DFT results

cubic yttrium(III) oxide [Ia-3, #206], boron replacing yttrium (BY), 8a site, 6-fold coordinated by O, average neighbour distance 2.28 Å, at the chemical potentials giving the lowest formation energy, μ_B = -5.54 eV and μ_Y = -8.04 eV referenced to the elements by r²SCAN with HSE06 band edges (remark: an unsure finite-size correction; not checked against measurements) -> formation energy with Fermi level at valence band top (charge +4) 0.13 eV
WOBr2 on W(110) by RPBE//rev-vdW-DF2 (remark: the same calculation in rev-vdW-DF2 missed its lab check on binding energies; some starts fell apart, so it may be short-lived) -> harmonic free energy of adsorption at 10 Pa (200 °C) -2.05 eV, harmonic free energy of adsorption at 10 Pa (300 °C) -1.75 eV, harmonic free energy of adsorption at 10 Pa (400 °C) -1.45 eV